Formula, Symmetry, Case, Functional, Result
CuAu-ordered Ga0.5Al0.5As, P-4m2, "substitutional B impurity at the Ga site, atomically ordered alloy", hybrid DFT (HSE06), "distance between B and its nearest neighbor As in the 0 charge state 2.16 Å; B displacement from the ideal lattice site, charge state 0 0.01 Å"
ordered In0.75Al0.25As, P-43m, "interstitial B atom, atomically ordered alloy", hybrid DFT (HSE06), distance between B and its nearest neighbor As in the +3 charge state 2.06 Å; distance between B and its nearest neighbor As in the +1 charge state 1.85 Å